{"formula": "PtHf3S8", "case": "neutral vacancy on the hafnium sublattice (site 1 of 2) in a sheet, 36-atom cell, μ_i = μ_i(pure element)", "xc": "DFT-HSE06", "defect formation enthalpy ΔH_f [eV]": 7.96}
{"formula": "orthorhombic Pt5Co", "sg": "Amm2", "case": "neutral vacancy on the platinum sublattice (site 1 of 5), supercell of 36 atoms, under cobalt-rich conditions", "xc": "DFT-PBEsol", "defect formation enthalpy ΔH_f [eV]": 1.15}